DFT results

Q: What does r²SCAN+rVV10 give for Cd-substituted wurtzite ZnO (25% cation-site substitution) ((0001) film, +3% biaxial strain, one Zn$_{36}$Cd$_{12}$O$_{48}$ SQS, lowest-barrier unconstrained switching path found, 48 f.u.)?
A: The transition-state cell volume normalised by the number of cation sites is 25.71 Å3, the ratio of lattice constants c/a at the transition state is 1.485 and the computed band-gap energy (at the transition state) is 0.84 eV.